Computed values

With r²SCAN+rVV10, we obtain for the band of the O-H stretch of OH bonded to Mg and Si (one mode per cell) at the reacting site after the step Mg-O-H* + HfCl4 → Mg-O-HfCl3* + HCl (earlier: MgCp2 binds at O-H and loses Cp as CpH, then H2O replaces the grafted group's Cp with OH, releasing CpH) on α-cristobalite SiO2(101) with 4.9 single silanols per nm² (1.6 nm² cell) (remark: not checked against measurements; the product may have lower forms) an integrated IR absorption intensity per cell, polarised along the surface normal of 3.0 km/mol.